Simulation summary

[HSE] Li2TiS3 [C2/m, no. 12]: computed band gap = 1.6 eV
[r2SCAN+rVV10] TlCuAsCl6 [C2, no. 5]: computed band gap = 0.8 eV
[HSE] C6H10N2O4 [Ibam]: computed band gap = 2.3 eV
[HSE] Ba4ZrRu3O12 [R-3m]: computed band gap = 1.3 eV